Simulation summary

[r²SCAN] GdAl4 (Imma): maximum on-site magnetic moment = 7.16 μB, magnetisation μ_0M = 0.00 T, abs((N_↑ − N_↓)/(N_↑ + N_↓)) at E_F = 0.00 %, energy of the lowest non-ferromagnetic order relative to the ferromagnetic state = -34 meV per magnetic atom
[r²SCAN] MnP-type CoP: maximum on-site magnetic moment = 0.31 μB, magnetisation μ_0M = 0.15 T, abs((N_↑ − N_↓)/(N_↑ + N_↓)) at E_F = 53 %, energy of the lowest non-ferromagnetic order relative to the ferromagnetic state = 7 meV per magnetic atom
[r²SCAN] Ag₇PbCr₈Hf₈S₃₂ (Fmm2) (remark: the magnetic order is undecided): maximum on-site magnetic moment = 2.89 μB, magnetisation μ_0M = 0.25 T, abs((N_↑ − N_↓)/(N_↑ + N_↓)) at E_F = 75 %, energy of the lowest non-ferromagnetic order relative to the ferromagnetic state = 2 meV per magnetic atom
[HSE] GeMoO4 (I41md) (remark: the magnetic order is undecided): maximum on-site magnetic moment = 1.08 μB, magnetisation μ_0M = 0.38 T, energy of the lowest non-ferromagnetic order relative to the ferromagnetic state = 1 meV per magnetic atom